First-principles data

We ran DFT (LDA) on a bilayer of WSiGeN4 (N-Ge-N-W-N-Si-N from the bottom) on WSi2N4 midway between AbBcBbA BaAcAaB and AbBcBbA CbBaBbC stacking (sites lettered from the bottom, anions in capitals, strained to a common lattice) (remark: not checked against measurements) and found that its stacking energy relative to AbBcBbA BaAcAaB is 32.64 meV per unit cell, its interlayer spacing d (between the facing atomic planes) is 3.047 Å and its dipole potential step (upper vacuum relative to lower vacuum) is 543.1 mV.

When a bilayer of WSiGeN4 (N-Si-N-W-N-Ge-N from the bottom) on MoSi2N4 midway between AbBcBbA BaAcAaB and AbBcBbA CbBaBbC stacking (sites lettered from the bottom, anions in capitals, strained to a common lattice) is calculated with optB86b-vdW (remark: not checked against measurements), the stacking energy relative to AbBcBbA BaAcAaB is 35.35 meV per unit cell, the interlayer spacing d (between the facing atomic planes) is 3.081 Å and the dipole potential step (upper vacuum relative to lower vacuum) is -543.6 mV.